DFT results

TlK2BO3 in Pmmn, No. 59 by DFT (r2SCAN) → nearest-neighbour bond length d(B–O) 1.37 Å, nearest-neighbour bond length d(K–O) 2.56 Å, nearest-neighbour bond length d(Tl–O) 2.58 Å
PdCu2Ge in I-4m2, No. 119 by DFT (r2SCAN) → nearest-neighbour bond length d(Cu–Ge) 2.65 Å, nearest-neighbour bond length d(Cu–Pd) 2.65 Å